GaN (gallium nitride), iron dopant on a gallium site, charge 0, spin 5/2, about C3v symmetry, nucleus: Ga with 4 N at 1.95 to 1.96 Å, 5.19 Å from the atom with the most spin; r²SCAN on HSE06 geometries; CQ(⁶⁹Ga): 2.61 MHz; integrated spin magnetization in the atom's Voronoi volume: 0.000 electrons
beta-Ga2O3 (C2/m), interstitial N, charge +2, spin 1/2, about C1 symmetry, nucleus: Ga with 6 O at 1.91 to 2.17 Å, 3.28 Å from the atom with the most spin; PBEsol on HSE06 geometries; CQ(⁶⁹Ga): 23.1 MHz; integrated spin magnetization in the atom's Voronoi volume: 0.009 electrons